First-principles data

compound	space group	case	theory	remark	result	measured
interstitial Ag in amorphous Si₃N₄	-	mean over the most stable site of each cell	PBEsol on r2SCAN geometries	not checked against measurements; a learned potential made the glass; the guest binds to a flaw of the glass in some cells; a charge between them is left out, as it didn't stay on the guest	trap level Et − Ev (−/+) 1.63 eV	-
ZB gallium arsenide	-	substitutional Ni impurity at the Ga site (Ni_Ga), ground-state configuration in each charge state	DD-r2SCAN	-	trap level Et − Ev (−/0) 0.29 eV; pressure coefficient of the (0/-1) charge transition level with respect to the valence band edge 10 meV/GPa; shift per unit pressure of the (0/-1) trap depth measured from the conduction band edge, EC − ET 103 meV/GPa	GaAs (F-43m): defect level above the valence band 0.21 eV (for Ni, deep acceptor)
rock-salt PbSe	Fm-3m	As on Pb's site	DD-RSH-CAM + a hydrogenic model with r2SCAN's band mass	spin-orbit coupling matters here, and is left out; this method missed its lab check	trap level Et − Ev (0/+) 0.54 eV; trap depth Ec − Et (0/+) 0.00 eV	-
hexagonal La2O3	P-3m1	Ir on La's site	r2SCAN with HSE06 band edges	spin-orbit coupling matters here, and is left out; less sure for a partly filled d or f shell; r2SCAN misplaces the host's 4f levels; a charge may not be stable; the host's gap may be too narrow	trap level Et − Ev (2+/3+) 1.63 eV; trap depth Ec − Et (2+/3+) 3.66 eV; trap level Et − Ev (+/2+) 1.84 eV; trap depth Ec − Et (+/2+) 3.44 eV; trap level Et − Ev (0/+) 1.96 eV; trap depth Ec − Et (0/+) 3.32 eV	-
B4 ZnO	-	K on Zn's site	DD-RSH-CAM	the host's gap may be too wide; this method missed its lab check	trap level Et − Ev (0/+) 1.23 eV; trap depth Ec − Et (0/+) 2.71 eV	-
Pb2ZrTiO6	R3m	interstitial Ag	r2SCAN with HSE06 band edges	a lower state may be missing; less sure for a partly filled d or f shell; the host's gap is unsure	trap level Et − Ev (−/+) 3.36 eV; trap depth Ec − Et (−/+) 0.52 eV	-
cubic ordered Mg₀.₁₂₅Zn₀.₈₇₅Se	F-43m, No. 216	substitutional Sn impurity at the Mg site (Sn_Mg), alloy with ordered site occupancies	r2SCAN with HSE06 band edges	the host's gap may be too narrow	trap level Et − Ev (+/2+) 1.31 eV; trap depth Ec − Et (+/2+) 1.19 eV; trap level Et − Ev (0/+) 1.76 eV; trap depth Ec − Et (0/+) 0.74 eV	-
cubic ordered Mg₀.₇₅Cd₀.₂₅Te	P-43m, No. 215	substitutional Sb impurity at the Te site (Sb_Te), alloy with ordered site occupancies	HSE06	spin-orbit coupling matters here, and is left out; the host's gap may be too narrow; not checked against measurements	trap level Et − Ev (0/+) 0.56 eV; trap depth Ec − Et (0/+) 2.19 eV; trap level Et − Ev (−/0) 0.92 eV; trap depth Ec − Et (−/0) 1.83 eV	-
cubic strontium titanate	-	substitutional As impurity at the O site (As_O)	r2SCAN with HSE06 band edges	a charge may not be stable; the host's gap is unsure; this method missed its lab check	trap level Et − Ev (5+/6+) 0.70 eV; trap depth Ec − Et (5+/6+) 2.63 eV	-
alpha-germanium	-	Ir substitutional (Ir_Ge), ground-state configuration in each charge state	DD-r2SCAN	the spin is unsure	trap level Et − Ev (−/0) 0.53 eV; pressure coefficient of the (0/-1) charge transition level with respect to the valence band edge 1 meV/GPa; shift per unit pressure of the (0/-1) trap depth measured from the conduction band edge, EC − ET 48 meV/GPa	-
monoclinic tungsten trioxide	P2₁/c, No. 14	substitutional Au impurity at the W site (Au_W)	G₀W₀@r2SCAN + r2SCAN relaxation energies	spin-orbit coupling matters here, and is left out; less sure for a partly filled d or f shell; the host's gap is unsure; not converged with the cell's size; not checked against measurements	trap level Et − Ev (−/0) 1.21 eV	-
diamond (carbon)	-	Mg–H defect pair (Mg_C–Hᵢ), μ_tot(q = 0) = 1 μB, μ_tot(q = -1) = 0 μB	HISS	this method missed its lab check	trap level Et − Ev (−/0) 2.33 eV; trap depth Ec − Et (−/0) 3.69 eV	-
interstitial Ru in amorphous Y₂Si₂O₇	-	mean over the most stable site of each cell	r2SCAN+rVV10 on r2SCAN geometries	not checked against measurements; a learned potential made the glass	trap level Et − Ev (3+/4+) 0.92 eV	-
zinc-blende indium phosphide	F-43m, No. 216	substitutional Sb impurity at the In site (Sb_In), μ_tot(q = +1) = 1 μB, μ_tot(q = 0) = 0 μB	DD-r2SCAN	-	trap level Et − Ev (0/+) 1.18 eV; trap depth Ec − Et (0/+) 0.30 eV	-
orthorhombic silicon carbodiimide nitride	Aea2, No. 41	substitutional Pt impurity at the Si site (Pt_Si)	r2SCAN with HSE06 band edges	spin-orbit coupling matters here, and is left out; less sure for a partly filled d or f shell; the host's gap may be too narrow	trap level Et − Ev (0/+) 0.94 eV; trap depth Ec − Et (0/+) 4.84 eV; trap level Et − Ev (−/0) 2.32 eV; trap depth Ec − Et (−/0) 3.45 eV; trap level Et − Ev (2−/−) 3.56 eV; trap depth Ec − Et (2−/−) 2.21 eV	-
corundum (alumina)	-	La–La defect pair (La_Al–La_Al), ground-state configuration in each charge state	DD-r2SCAN	not checked against measurements	trap level Et − Ev (0/+) 2.03 eV; pressure coefficient of the (+1/0) charge transition level with respect to the valence band edge -1 meV/GPa; shift per unit pressure of the (+1/0) trap depth measured from the conduction band edge, EC − ET 52 meV/GPa	-
monoclinic Al₇BN₈	Cm, No. 8	substitutional Au impurity at the B site (Au_B), alloy with ordered site occupancies	r2SCAN with HSE06 band edges	spin-orbit coupling matters here, and is left out; less sure for a partly filled d or f shell; a charge may not be stable; a lower state may be missing; the host's gap may be too narrow	trap level Et − Ev (+/2+) 0.27 eV; trap depth Ec − Et (+/2+) 4.82 eV	-
B1 magnesium oxide	-	substitutional Hf impurity at the Mg site (Hf_Mg), μ_tot(q = +1) = 1 μB, μ_tot(q = 0) = 2 μB	HISS	this method missed its lab check	trap level Et − Ev (0/+) 7.11 eV; trap depth Ec − Et (0/+) 0.70 eV	-
ordered Hf₀.₅Zr₀.₅O₂	Pc, No. 7	N–Ta defect pair (N_O–Ta_Hf), atomically ordered alloy, global-minimum geometry for each charge state q	HSE06	not checked against measurements	trap level Et − Ev (−/0) 5.02 eV; pressure coefficient of the (0/-1) charge transition level with respect to the valence band edge 18 meV/GPa; shift per unit pressure of the (0/-1) trap depth measured from the conduction band edge, EC − ET -7 meV/GPa	-
cubic ordered Mg₀.₂₅Zn₀.₇₅Se	P-43m, No. 215	substitutional Ni impurity at the Zn site (Ni_Zn), alloy with ordered site occupancies	HSE06	less sure for a partly filled d or f shell; the host's gap may be too narrow; this method missed its lab check	trap level Et − Ev (−/0) 2.01 eV; trap depth Ec − Et (−/0) 0.63 eV	-
magnesium aluminate spinel	Fd-3m, No. 227	Si in an interstitial position (Siᵢ)	DD-RSH-CAM	a lower state may be missing; the host's gap may be too wide; this method missed its lab check	trap level Et − Ev (0/2+) 6.93 eV; trap depth Ec − Et (0/2+) 2.30 eV; trap level Et − Ev (−/0) 7.31 eV; trap depth Ec − Et (−/0) 1.92 eV; trap level Et − Ev (2−/−) 7.76 eV; trap depth Ec − Et (2−/−) 1.47 eV	-
tetragonal ordered AlSb₀.₅As₀.₅	P-4m2, No. 115	substitutional O impurity at the Sb site (O_Sb), alloy with ordered site occupancies	HSE06	spin-orbit coupling matters here, and is left out; this method missed its lab check	trap level Et − Ev (−/+) 0.54 eV; trap depth Ec − Et (−/+) 0.80 eV	-
single F adatom on 4% biaxially tensile-strained freestanding monolayer 2H-MoS₂	-	-	rev-vdW-DF2	a shallow level, mostly set by the cell's size; such values missed their lab check	trap level Et − Ev (0/+) 0.35 eV; trap depth Ec − Et (0/+) 0.56 eV; (+1/0) charge transition level relative to the vacuum level -5.59 eV	-
interstitial Co in amorphous Si₄O₅N₂	-	mean over the most stable site of each cell	DD-PBE0 on r2SCAN geometries	not checked against measurements; a learned potential made the glass	trap level Et − Ev (+/2+) 3.07 eV	-
zinc-blende ZnSe	F-43m, No. 216	substitutional Fe impurity at the Zn site (Fe_Zn), μ_tot(q = +1) = 5 μB, μ_tot(q = 0) = 4 μB	r2SCAN	this method missed its lab check	trap level Et − Ev (0/+) 0.43 eV; trap depth Ec − Et (0/+) 1.45 eV	ZnSe (F-43m): defect level above the valence band 1.25 eV (for Fe, single donor (0/+)), defect level above the valence band 1.1 eV (for Fe, donor (0/+), substitutional on cation site)
silicon-I	-	Bi–S defect pair (Bi_Si–S_Si), μ_tot(q = +1) = 0 μB, μ_tot(q = 0) = 1 μB	HSE06	it has rearranged away from the named sites	trap level Et − Ev (0/+) 1.04 eV; trap depth Ec − Et (0/+) 0.10 eV	-
2H-aluminum nitride	-	N self-interstitial (Nᵢ), μ_tot(q = -2) = 1 μB, μ_tot(q = -3) = 0 μB	r2SCAN	one charge is never the lowest (negative U); this method missed its lab check	trap level Et − Ev (3−/2−) 3.71 eV; trap depth Ec − Et (3−/2−) 1.20 eV	-
cubic yttrium oxide	Ia-3, No. 206	substitutional Ni impurity at the Y site (Ni_Y), Y site, CN = 6 (O), d_avg = 2.28 Å, M = 1 μB (q = 0), 2 μB (q = -1)	DD-r2SCAN	-	trap level Et − Ev (−/0) 1.68 eV; trap depth Ec − Et (−/0) 5.14 eV	-
interstitial W in amorphous Zr₂Al₂O₇	-	mean over the most stable site of each cell	PBEsol on r2SCAN geometries	not checked against measurements; a learned potential made the glass; an electronic state is unsure	trap level Et − Ev (0/+) 2.78 eV	-
ferroelectric lithium tantalate	R3c, No. 161	substitutional vanadium impurity at the Ta site	HSE06	a less sure level; less sure for a partly filled d or f shell; the host's gap is unsure; this method missed its lab check	trap level Et − Ev (−/0) 2.93 eV; trap depth Ec − Et (−/0) 2.50 eV; trap level Et − Ev (2−/−) 3.44 eV; trap depth Ec − Et (2−/−) 1.98 eV; trap level Et − Ev (3−/2−) 4.82 eV; trap depth Ec − Et (3−/2−) 0.61 eV	-
Zn2SnO4	P4122	Se on O's site, on the 8d site with 3 Zn + 1 Sn neighbours at a mean 2.04 Å	HSE06	the host's gap may be too narrow	trap level Et − Ev (2+/4+) 0.80 eV; trap depth Ec − Et (2+/4+) 2.51 eV; trap level Et − Ev (0/2+) 1.34 eV; trap depth Ec − Et (0/2+) 1.97 eV	-
α-quartz germanium dioxide	-	O monovacancy (V_O), μ_tot(q = +2) = 0 μB, μ_tot(q = +1) = 1 μB	HISS	one charge is never the lowest (negative U); an unsure charge correction; this method missed its lab check	trap level Et − Ev (+/2+) 3.89 eV; trap depth Ec − Et (+/2+) 3.02 eV	-